Compound  Space group  Method  Remark  Result
TiAuZnIn  F-43m  PET-OMAD-S (machine-learned potential)  -  elastic stiffness constant C11 102.1 GPa; elastic stiffness constant C12 122.4 GPa; elastic stiffness constant C44 45.98 GPa
Zr3V2Zn  P4/mmm  HISS  not the ground state; doubtful  elastic stiffness constant C11 25.25 GPa; elastic stiffness constant C12 245.7 GPa; elastic stiffness constant C13 90.64 GPa; elastic stiffness constant C33 159.6 GPa; elastic stiffness constant C44 -1.20 GPa
YCd5  F-43m  MACE-MPA-0 (machine-learned potential)  -  elastic stiffness constant C11 42.35 GPa; elastic stiffness constant C12 43.71 GPa; elastic stiffness constant C44 5.45 GPa
Zn2CuAl3  P-3m1  MACE-MPA-0 (machine-learned potential)  doubtful: the cell is unstable against strain in DFT  elastic stiffness constant C11 75.83 GPa; elastic stiffness constant C12 70.88 GPa; elastic stiffness constant C13 51.69 GPa; elastic stiffness constant C33 70.37 GPa; elastic stiffness constant C44 -14.16 GPa